## rhombohedral intermetallic Co3Cu [R-3m, No. 166], (11-20)-oriented surface, 3.7 Å film
HSE06 results
remark: doubtful: the cells may be in different spin or electronic states, so their differences needn't come from the stated change
magnetic moment per atom: 1.53 Bohr magnetons per atom

## rhombohedral intermetallic Co2PdNi2 [R-3m, No. 166]
r2SCAN results
magnetic moment per atom: 1.11 Bohr magnetons per atom

## rhombohedral GeTiTe3 [R-3, No. 148], isolated sheet, 1 layer
HSE06+D3(BJ) results
magnetic moment per atom: 0.20 Bohr magnetons per atom

## tetragonal intermetallic Co2NiAl [I-4m2, No. 119], (100)-oriented surface, 9.1 Å film
LDA results
magnetic moment per atom: 0.63 Bohr magnetons per atom

## tetragonal NdRh2B2C [I4/mmm, No. 139]
PBEsol+U results
magnetic moment per atom: 0.54 Bohr magnetons per atom

## tetragonal intermetallic Y2CoZn [P4/mmm, No. 123], (110)-oriented surface, 9.6 Å film
HSE06 results
magnetic moment per atom: 0.23 Bohr magnetons per atom

## HfFeGe [I4/mmm], (001) surface, 19.7 Å film
r²SCAN+rVV10 results
magnetic moment per atom: 0.83 Bohr magnetons per atom

## orthorhombic MnCoAlB2 (manganese cobalt aluminum boride) [Amm2, No. 38], (010)-oriented surface, 7.2 Å film
PBEsol results
magnetic moment per atom: 0.21 Bohr magnetons per atom